Computed values

HSE06 predicts that an O vacancy close to the interface between SiO₂ and 4H-SiC(11̄00) (2-coordinated site (all Si) in amorphous SiO₂, 1.2 Å away from interface 2) (remark: one site in one model; this method missed its lab check) has a trap energy ET − EV for the +2/0 transition, with EV of 4H-SiC of 0.14 eV, a +2/0 ionization level below the CBM of 4H-SiC of 2.99 eV, a defect level (+2/0) above EV of a-SiO₂ of 2.61 eV and a (+2/0) charge transition level below the CBM of amorphous SiO₂ of 4.86 eV.